Relaxed structures from a DFT study of the reaction dmap* → CH3N(CH3)CH2C(CH3)O* + H* on Al/Ni-terminated NiAl(110) precovered with 6.4 O per nm²

They can include metastable forms and reference structures, such as a clean host or a free molecule. Learned potentials proposed many of the starting structures, and made any amorphous part.

A slab (Al32Ni32O6), relaxed in rev-vdW-DF2 with the first 32 atoms held:
70
Lattice="9.9787 0 0 -3.3262 9.408 0 0 0 25" pbc="T T F"
Ni 0 0 6
Al 2.495 0 6
Ni 4.989 0 6
Al 7.484 0 6
Al -0.832 2.352 6
Ni 1.663 2.352 6
Al 4.158 2.352 6
Ni 6.652 2.352 6
Ni -1.663 4.704 6
Al 0.832 4.704 6
Ni 3.326 4.704 6
Al 5.821 4.704 6
Al -2.495 7.056 6
Ni 0 7.056 6
Al 2.495 7.056 6
Ni 4.989 7.056 6
Al 0.832 1.176 8.037
Ni 3.326 1.176 8.037
Al 5.821 1.176 8.037
Ni 8.316 1.176 8.037
Ni 0 3.528 8.037
Al 2.495 3.528 8.037
Ni 4.989 3.528 8.037
Al 7.484 3.528 8.037
Al -0.832 5.88 8.037
Ni 1.663 5.88 8.037
Al 4.158 5.88 8.037
Ni 6.653 5.88 8.037
Ni -1.663 8.232 8.037
Al 0.832 8.232 8.037
Ni 3.326 8.232 8.037
Al 5.821 8.232 8.037
Al 2.471 0.006 10.04
Al 7.452 0.022 9.989
Al 4.146 2.36 10.019
Al 9.121 2.378 10.021
Al 0.809 4.72 10.037
Al 5.807 4.724 10.04
Al 2.462 7.072 10.021
Ni 4.964 0.017 10.069
Ni 9.967 0.029 10.069
Ni 1.669 2.378 10.07
Ni 6.628 2.37 10.069
Ni 3.304 4.69 10.07
Ni 8.299 4.721 10.107
Ni -0.022 7.066 10.108
Ni 4.958 7.057 10.069
Al 7.459 7.074 10.054
Ni 8.258 1.172 11.874
Ni 3.206 1.291 11.883
Ni -0.152 3.611 11.912
Ni 4.841 3.603 11.883
Ni 1.534 5.996 11.912
Ni 3.311 8.287 11.874
Ni 6.412 6.038 11.964
Ni -1.893 8.406 11.964
Al 5.685 8.328 12.212
Al 0.709 1.257 12.259
Al 4.041 5.968 12.259
Al 7.432 3.569 12.447
Al -0.931 5.95 12.43
Al 0.776 8.267 12.447
Al 5.852 1.154 12.517
Al 2.421 3.58 12.464
O 4.369 0.448 13.2
O 1.038 2.737 13.229
O 6.023 2.787 13.2
O 2.755 5.165 13.229
O 7.642 5.171 13.209
O -0.665 7.535 13.209
